{"formula": "K2TiRuO6", "sg": "Fm-3m", "xc": "SevenNet-0 (machine-learned potential)", "lowest Γ-point phonon frequency excluding acoustic modes (imaginary reported as negative) [cm-1]": -228.7}
{"formula": "V2MoO8", "sg": "Cmm2", "case": "-2.25% uniaxial strain parallel to [010]", "xc": "DFT (PBEsol)", "lowest Γ-point phonon frequency excluding acoustic modes (imaginary reported as negative) [cm-1]": -176.8}
{"formula": "HfMoSn", "sg": "I4/mmm", "case": "at the lattice parameters of HfNbSn", "xc": "DFT (PBEsol)", "lowest Γ-point phonon frequency excluding acoustic modes (imaginary reported as negative) [cm-1]": 55.45}
{"formula": "PtPd2Li", "sg": "P4/mmm", "xc": "DFT (PBEsol)", "lowest Γ-point phonon frequency excluding acoustic modes (imaginary reported as negative) [cm-1]": 131.4, "phonon contribution to the basal-plane electrical resistivity at room temperature [μΩ·cm]": 11.78, "phonon resistivity ρph parallel to c at room temperature [μΩ·cm]": 8.887, "λ": 0.335, "mean free path of electrons at room temperature [nm]": 10.49}
{"formula": "kesterite Ag2ZnSnTe4", "case": "biaxial ε∥ = +2.25%, (001) plane", "xc": "DFT (LDA)", "lowest Γ-point phonon frequency excluding acoustic modes (imaginary reported as negative) [cm-1]": 32.05}
{"formula": "beta-Sn", "sg": "I41/amd", "xc": "DFT (PBEsol)", "lowest Γ-point phonon frequency excluding acoustic modes (imaginary reported as negative) [cm-1]": 44.30}
{"formula": "PdPt2Bi2", "sg": "R-3m", "case": "biaxial ε∥ = +1%, (0001) plane", "xc": "DFT (PBEsol)", "lowest Γ-point phonon frequency excluding acoustic modes (imaginary reported as negative) [cm-1]": 77.90}
{"formula": "Si2C3", "sg": "I-4m2", "xc": "DFT (PBEsol)", "lowest Γ-point phonon frequency excluding acoustic modes (imaginary reported as negative) [cm-1]": 222.7, "average lattice thermal conductivity at room temperature [W/m·K]": 72.54, "κL perpendicular to c at room temperature [W/m·K]": 78.45, "direction-averaged lattice contribution to the thermal conductivity at room temperature with every element isotopically pure [W/m·K]": 76.92}
{"formula": "Ta2PtCu3", "sg": "R-3m", "xc": "EAM (force field)", "lowest Γ-point phonon frequency excluding acoustic modes (imaginary reported as negative) [cm-1]": 24.01}
{"formula": "NaBiS2", "sg": "Pm", "xc": "PET-OMat-S (machine-learned potential)", "lowest Γ-point phonon frequency excluding acoustic modes (imaginary reported as negative) [cm-1]": 69.49, "average lattice thermal conductivity at room temperature [W/m·K]": 2.006, "direction-averaged lattice contribution to the thermal conductivity at room temperature with every element isotopically pure [W/m·K]": 2.017}
{"formula": "TaIr5", "sg": "Cmmm", "case": "biaxial ε∥ = -0.75%, (001) plane", "xc": "DFT (PBEsol)", "lowest Γ-point phonon frequency excluding acoustic modes (imaginary reported as negative) [cm-1]": 120.6}
{"formula": "orthorhombic BeSiN2", "sg": "Pna21", "case": "biaxial ε∥ = -0.8%, (001) plane", "xc": "DFT (PBEsol)", "lowest Γ-point phonon frequency excluding acoustic modes (imaginary reported as negative) [cm-1]": 286.6, "mean electronic dielectric constant ε∞": 4.597, "zero-frequency electronic refractive index (directional average)": 2.144}
{"formula": "InGa4AlN6", "sg": "P3m1", "xc": "GFN1-xTB (tight binding)", "lowest Γ-point phonon frequency excluding acoustic modes (imaginary reported as negative) [cm-1]": 45.05}
{"formula": "CaZrN2", "sg": "R-3m", "case": "at 12 GPa", "xc": "SevenNet-0 (machine-learned potential)", "lowest Γ-point phonon frequency excluding acoustic modes (imaginary reported as negative) [cm-1]": 151.3}
{"formula": "MoN2", "sg": "Fd-3m", "xc": "rev-vdW-DF2", "lowest Γ-point phonon frequency excluding acoustic modes (imaginary reported as negative) [cm-1]": 96.00}
{"formula": "full-Heusler Co2FeAl", "case": "-3.6% uniaxial strain parallel to [001]", "xc": "SevenNet-l3i5 (machine-learned potential)", "lowest Γ-point phonon frequency excluding acoustic modes (imaginary reported as negative) [cm-1]": 190.1}
{"formula": "Ga2Al2N3As", "sg": "Cm", "xc": "DFT (PBEsol)", "lowest Γ-point phonon frequency excluding acoustic modes (imaginary reported as negative) [cm-1]": 92.56}
{"formula": "SrCu2Te2", "sg": "I4/mmm", "xc": "DFT (PBEsol)", "lowest Γ-point phonon frequency excluding acoustic modes (imaginary reported as negative) [cm-1]": 34.13}
{"formula": "CdZn4Se4Te", "sg": "R3m", "case": "biaxial ε∥ = -1.6%, (11-20) plane", "xc": "SevenNet-l3i5 (machine-learned potential)", "lowest Γ-point phonon frequency excluding acoustic modes (imaginary reported as negative) [cm-1]": 21.95}
{"formula": "LiIrS2", "sg": "P63/mmc", "xc": "PET-OMAD-S (machine-learned potential)", "lowest Γ-point phonon frequency excluding acoustic modes (imaginary reported as negative) [cm-1]": -32.57}
{"formula": "Ta3Mn2", "sg": "R-3m", "xc": "DFT (r2SCAN)", "lowest Γ-point phonon frequency excluding acoustic modes (imaginary reported as negative) [cm-1]": 156.8}
{"formula": "Ca3Sc2Os", "sg": "P4/mmm", "xc": "hybrid DFT (HSE06)", "lowest Γ-point phonon frequency excluding acoustic modes (imaginary reported as negative) [cm-1]": 48.87}
{"formula": "In3Al2P3As2", "sg": "Imm2", "xc": "DFT (PBEsol)", "lowest Γ-point phonon frequency excluding acoustic modes (imaginary reported as negative) [cm-1]": 45.14}
{"formula": "PdZnIn4", "sg": "P4/mmm", "xc": "PET-OMat-S (machine-learned potential)", "lowest Γ-point phonon frequency excluding acoustic modes (imaginary reported as negative) [cm-1]": 64.45}
{"formula": "Ag3AsSe4", "sg": "P-43m", "xc": "DFT (PBEsol)", "lowest Γ-point phonon frequency excluding acoustic modes (imaginary reported as negative) [cm-1]": 19.17}
{"formula": "CaVZnF6", "sg": "P312", "case": "biaxial ε∥ = +2.4%, (0001) plane", "xc": "MACE-MPA-0 (machine-learned potential)", "lowest Γ-point phonon frequency excluding acoustic modes (imaginary reported as negative) [cm-1]": 115.1}
{"formula": "B5P3AsSb", "sg": "R3m", "case": "sheared by +3.6% between the [1-100] and [0001] axes", "xc": "PET-OMat-S (machine-learned potential)", "lowest Γ-point phonon frequency excluding acoustic modes (imaginary reported as negative) [cm-1]": 84.59}
{"formula": "BaSr2S3", "sg": "Immm", "xc": "DFT (r2SCAN)", "lowest Γ-point phonon frequency excluding acoustic modes (imaginary reported as negative) [cm-1]": 85.77, "mean electronic dielectric constant ε∞": 4.321, "zero-frequency electronic refractive index (directional average)": 2.079}
{"formula": "Cd3Sn2Se2Te3", "sg": "R3m", "case": "at the lattice parameters of Pb3Sn2Se2Te3", "xc": "MACE-MPA-0 (machine-learned potential)", "lowest Γ-point phonon frequency excluding acoustic modes (imaginary reported as negative) [cm-1]": -29.15}
{"formula": "Pb4SSe2Te", "sg": "R3m", "xc": "DFT (r2SCAN)", "lowest Γ-point phonon frequency excluding acoustic modes (imaginary reported as negative) [cm-1]": 17.32}
{"formula": "Cu2InGaS4", "sg": "I-4", "case": "-0.75% uniaxial strain along [110]", "xc": "DFT (r2SCAN)", "lowest Γ-point phonon frequency excluding acoustic modes (imaginary reported as negative) [cm-1]": 75.77}
{"formula": "BaMgInSn2", "sg": "I-4m2", "xc": "DFT (LDA)", "lowest Γ-point phonon frequency excluding acoustic modes (imaginary reported as negative) [cm-1]": 46.25}